orthorhombic SrCaCuS3 (No. 63) | r²SCAN | resistivity times mean free path along worst axis 699 ×10⁻¹⁶ Ω m²
BaNiSb2 (Fmm2) | r2SCAN+rVV10 | resistivity times mean free path along worst axis 130 ×10⁻¹⁶ Ω m²